{"compound": "Ni2CoAl5", "space_group": "Imm2", "method": "r2SCAN", "density [g/cm³]": 5.124, "mean distance to the nearest neighbour [Å]": 2.551, "lattice constant a [Å]": 3.553, "lattice constant b [Å]": 3.676, "lattice constant c [Å]": 15.44, "mean distance from the Co site to its 12 nearest neighbours [Å]": 2.609}
{"compound": "Rb3KCa2Pb2", "space_group": "Pm", "system": "+1.5% biaxial strain in the (100) plane", "method": "HSE06", "computed band gap [eV]": 0.0}